Calculated properties

When MgScSnN<sub>3</sub> in Cc is calculated with optB88-vdW, the calculated widest gap in the density of states around E<sub>F</sub> is 2.265 eV and the calculated occupied-unoccupied gap is 2.265 eV.